Simulation summary

Within LAK on r2SCAN geometries, an O atom (bonded to 3 In at 2.09 to 2.18 Å) in amorphous form of InGaZnO4 (defect-free, quenched sample 8) (remark: such values missed their lab check; a learned potential made the glass) is found to have a C_Q(¹⁷O) of 4.78 MHz.